Calculated properties

* CaZn10Al2 [Fmmm], (111) surface: r²SCAN (remark: on the first side of (111), C next to Zn, O to Al, Ca and Zn) r2SCAN final-state (FS) energy of CO2 split into neighbouring adsorbates -1.01 eV
* Sn3S(010) surface [Pmm2]: r²SCAN (remark: on the SnS side of (010), nearest to Sn) r2SCAN final-state (FS) energy of CO2 split into neighbouring adsorbates 0.93 eV
* SmGaSb2 [C2221], (131) surface: r²SCAN (remark: on the Ga side of (131), C next to Ga, O to Ga and Sm) r2SCAN final-state (FS) energy of CO2 split into neighbouring adsorbates -0.31 eV
* Ni3ZnB2 [C2/m], (001) surface: r²SCAN (remark: on (001), next to Zn) r2SCAN final-state (FS) energy of CO2 split into neighbouring adsorbates 0.13 eV
* Cu9SrSi4(001) surface [I4/mcm]: r²SCAN (remark: on (001), C next to Cu, O to Cu, Si and Sr) r2SCAN final-state (FS) energy of CO2 split into neighbouring adsorbates -1.07 eV
* SnInSc(010) surface [Cmcm]: r²SCAN (remark: on the ScSn side of (010), next to Sc) r2SCAN final-state (FS) energy of CO2 split into neighbouring adsorbates -1.33 eV
* Ni6ScGe4(10-11) surface [R-3m]: r²SCAN (remark: on (10−11), C next to Ni, O to Ni and Sc) r2SCAN final-state (FS) energy of CO2 split into neighbouring adsorbates -1.24 eV
* SnInBa(10-14) surface [P63/mmc]: r²SCAN (remark: on (10−14), C next to Ba, O to Ba and In) r2SCAN final-state (FS) energy of CO2 split into neighbouring adsorbates -0.65 eV